Calculated properties

Within r2SCAN, Al5PAs4 (Cm) (on the lattice of Ga5PAs4) (remark: doubtful) is found to have an electron effective mass of 0.32 m_e.
Within LDA, AlGaO3 (R-3, rhombohedral) (-1.5% biaxial strain in the (0001) plane) is found to have an electron effective mass of 0.34 m_e.
zincblende aluminium phosphide (F-43m, cubic) was studied in PBE+D3, where its electron effective mass equals 0.32 m_e.
Within PBE+U, BaSnZrTiO6 (F-43m, cubic) is found to have an electron effective mass of 0.68 m_e.